We ran r2SCAN on MgSc2Ta3N6 in C2/m, no. 12 and found that its bare Drude plasma energy is 3.81 eV, its lowest bare plasma energy over all polarisations is 2.86 eV, its energy of the lowest plasmon mode is 14.79 eV, its LSPR quality factor −ε′/ε″ (λ = 633 nm) is 0.28, its total solar absorptance of an opaque surface is 43 % and its T_vis of a 10 nm film is 35 %. When LaAg6Al2 in P4/mmm, no. 123 is calculated with r2SCAN, the bare Drude plasma energy is 4.83 eV, the lowest bare plasma energy over all polarisations is 4.72 eV, the energy of the lowest plasmon mode is 9.00 eV, the LSPR quality factor −ε′/ε″ (λ = 633 nm) is 0.76, the total solar absorptance of an opaque surface is 29 % and the T_vis of a 10 nm film is 29 %.